DFT results

Within BLYP, a thin film exposing the (100) face of Ag₅MgSr (roughly 7 angstroms thick) is found to have a work function of 3.44 eV.